Calculations on an α-In2Se3-type monolayer of Al2SeTe2 (Te-Al-Se-Al-Te from the bottom) (uniform polarization reversal at fixed lattice, starting with the fourfold metal below and sixfold above, s is the path length over all atoms) with r²SCAN+rVV10 (remark: not checked against measurements) yield a height of the middle anion above the metals' mean at s = 2.04 Å of 0.06 Å and a height of the middle anion above the metals' mean at s = 2.29 Å of 0.00 Å.